Task: estimate the r2SCAN+rVV10 result for the reaction Si-O + H2O → Si-OH + H-O of one molecule with one Si-O bond in amorphous SiO2 (low density) (at one 1.61 Å bond picked as typical, with the attacked Si bonded to 4 O, and the leaving O to 2 Si at an angle of 146° to the bond, before the molecule comes) (remark: the glass is a bond-switching model).
Answer: Bader charge on the attacked Si atom 3.26 e and QTAIM charge of the leaving O atom -1.64 e

Task: estimate the r2SCAN+rVV10 result for the reaction Si-H + CH3OH → Si-OCH3 + H2 of one molecule with one Si-H bond in amorphous SiN:H containing 20 at.% hydrogen (modeled as Si44N62H26) (at one 1.49 Å bond picked for a low product, with the attacked Si bonded to 1 H and 3 N, and the leaving H to 1 Si, before the molecule comes) (remark: the glass is a bond-switching model).
Answer: Bader charge on the attacked Si atom 2.99 e and QTAIM charge of the leaving H atom -0.68 e

Q: What does r2SCAN+rVV10 give for the reaction Si-O + H2S → Si-SH + H-O of one molecule with one Si-O bond in amorphous organosilicate dielectric (SiCOH) averaging 0.67 methyl groups per silicon atom (simulated as Si27C18O45H54) (at one 1.63 Å bond picked as typical, with the attacked Si bonded to 3 O and 1 C, and the leaving O to 2 Si at an angle of 148° to the bond, before the molecule comes) (remark: the glass is a bond-switching model)?
A: The Bader charge on the attacked Si atom is 3.17 e and the QTAIM charge of the leaving O atom is -1.64 e.

Task: estimate the r2SCAN+rVV10 result for the reaction Si-CH3 + H2 → Si-H + CH4 of one molecule with one Si-CH3 bond in amorphous Si36N22C28H54 (SiCN:H, [H] = 39 at.%) (at one 1.88 Å bond picked as typical, with the attacked Si bonded to 4 C, and the leaving C to 3 H and 1 Si at angles of 107°, 113° and 115° to the bond, before the molecule comes) (remark: the glass is a bond-switching model).
Answer: Bader charge on the attacked Si atom 2.78 e and QTAIM charge of the leaving C atom -0.73 e

Q: What does r2SCAN+rVV10 give for the reaction Si-O + HF → Si-F + H-O of one molecule with one Si-O bond in amorphous SiOCN with 11% H (modelled as Si40O40N18C10H14) (at one 1.65 Å bond picked for a low transition state, with the attacked Si bonded to 1 O, 2 N and 1 C, and the leaving O to 2 Si at an angle of 121° to the bond, before the molecule comes) (remark: the glass is a bond-switching model)?
A: The Bader charge on the attacked Si atom is 3.05 e and the QTAIM charge of the leaving O atom is -1.62 e.

Task: estimate the r2SCAN+rVV10 result for the reaction Si-O + NH3 → Si-NH2 + H-O of one molecule with one Si-O bond in fluorine-doped silicate glass (SiOF) with 7 at% F (Si36F8O68 supercell) (at one 1.61 Å bond picked for a low transition state, with the attacked Si bonded to 1 F and 3 O, and the leaving O to 2 Si at an angle of 135° to the bond, at the transition state) (remark: the glass is a bond-switching model).
Answer: Bader charge on the attacked Si atom 3.23 e, QTAIM charge of the leaving O atom -1.53 e, Bader effective charge of the N atom originating from the molecule -1.56 e and net atomic charge of the transferred H from Bader analysis 0.57 e

Q: What does r2SCAN+rVV10 give for the reaction Si-O + HCl → Si-Cl + H-O of one molecule with one Si-O bond in amorphous SiO2 with one OH group to six Si (modelled as Si36O75H6) (at one 1.6 Å bond picked as typical, with the attacked Si bonded to 4 O, and the leaving O to 2 Si at an angle of 150° to the bond, before the molecule comes) (remark: the glass is a bond-switching model)?
A: The Bader charge on the attacked Si atom is 3.27 e and the QTAIM charge of the leaving O atom is -1.64 e.

Task: estimate the r2SCAN+rVV10 result for the reaction Si-CH3 + H2 → Si-H + CH4 of one molecule with one Si-CH3 bond in non-crystalline SiC hydrogenated to 42 at.% H (cell formula Si40C44H60) (at one 1.89 Å bond picked for a low transition state, with the attacked Si bonded to 3 C and 1 Si, and the leaving C to 3 H and 1 Si at angles of 107°, 107° and 119° to the bond, with the molecule beside it, before it reacts) (remark: the glass is a bond-switching model).
Answer: Bader charge on the attacked Si atom 2.01 e, QTAIM charge of the leaving C atom -0.67 e, Bader charge on the attacking H atom of the molecule -0.06 e and net atomic charge of the transferred H from Bader analysis 0.03 e

Task: estimate the r2SCAN+rVV10 result for the reaction Si-N + NH3 → Si-NH2 + H-N of one molecule with one Si-N bond in vitreous Si2N2O (at one 1.69 Å bond picked as typical, with the attacked Si bonded to 1 O and 3 N, and the leaving N to 3 Si at angles of 90° and 156° to the bond, before the molecule comes) (remark: a learned potential made the glass).
Answer: Bader charge on the attacked Si atom 3.15 e and QTAIM charge of the leaving N atom -2.32 e

Task: estimate the r2SCAN+rVV10 result for the reaction Si-C + NH3 → Si-NH2 + H-C of one molecule with one Si-C bond in amorphous SiBCN (hydrogen content 8 at.%, cell composition Si28B24N54C8H10) (at one 1.93 Å bond picked for a low transition state, with the attacked Si bonded to 3 N and 1 C, and the leaving C to 2 B and 2 Si at angles of 95°, 112° and 129° to the bond, at the transition state) (remark: the glass is a bond-switching model).
Answer: Bader charge on the attacked Si atom 3.09 e, QTAIM charge of the leaving C atom -2.45 e, Bader effective charge of the N atom originating from the molecule -1.55 e and net atomic charge of the transferred H from Bader analysis 0.47 e

Q: What does r2SCAN+rVV10 give for the reaction Si-O + H2O → Si-OH + H-O of one molecule with one Si-O bond in hydrogen-free a-SiOC containing 9 at.% carbon (Si42C10O64 cell) (at one 1.67 Å bond picked for a low transition state, with the attacked Si bonded to 4 O, and the leaving O to 2 Si at an angle of 133° to the bond, in the product) (remark: the glass is a bond-switching model)?
A: The Bader charge on the attacked Si atom is 3.25 e, the QTAIM charge of the leaving O atom is -1.46 e, the Bader effective charge of the O atom originating from the molecule is -1.47 e and the net atomic charge of the transferred H from Bader analysis is 0.67 e.

Task: estimate the r2SCAN+rVV10 result for the reaction Si-O + HBr → Si-Br + H-O of one molecule with one Si-O bond in CH2-bridged OSG (SiCOH) with CH2 at 25% of the bridging sites (modeled as Si32C16O48H32) (at one 1.6 Å bond picked as typical, with the attacked Si bonded to 4 O, and the leaving O to 2 Si at an angle of 158° to the bond, in the product) (remark: the glass is a bond-switching model; the attacked bond doesn't fully break).
Answer: Bader charge on the attacked Si atom 3.19 e, QTAIM charge of the leaving O atom -1.53 e, Bader effective charge of the Br atom originating from the molecule -0.70 e and net atomic charge of the transferred H from Bader analysis 0.67 e

Q: What does r2SCAN+rVV10 give for the reaction Si-O + H2 → Si-H + H-O of one molecule with one Si-O bond in Si22C22O33H66 model of organosilicate glass (SiCOH) with a methyl-to-silicon ratio of 1 (at one 1.64 Å bond picked as typical, with the attacked Si bonded to 2 O and 2 C, and the leaving O to 2 Si at an angle of 149° to the bond, at the transition state) (remark: the glass is a bond-switching model)?
A: The Bader charge on the attacked Si atom is 2.96 e, the QTAIM charge of the leaving O atom is -1.51 e, the Bader charge on the attacking H atom of the molecule is -0.49 e and the net atomic charge of the transferred H from Bader analysis is 0.41 e.